formula, space group, theory, bulk modulus K [GPa]
BaSr3, Fm-3m, MACE-MPA-0 (machine-learned potential), 11